First-principles data

When an O atom (neighbours Zn at 2.00 Å (which has 4 O), Zn at 2.00 Å (4 O), In at 2.11 Å (4 O), In at 2.16 Å (5 O); 2.52 Å from the defect) at an O vacancy holding one H (charge +1; as H on metal; the missing O was bonded to 1 In, 1 Ga and 1 Zn; nearest metals Ga at 2.0 Å, In at 2.1 Å, Zn at 2.7 Å, In at 3.1 Å and Ga at 3.4 Å) in amorphous InGaZnO4 (cooled at 270 K/ps) is calculated with HSE06 ΔSCF on r²SCAN geometries (remark: not checked against measurements; a learned potential made the glass; without the cell's charged background, about 0.2 eV higher per unit of positive charge), the O 1s XPS binding energy shift vs. the mean over O atoms in the defect-free film is 0.52 eV.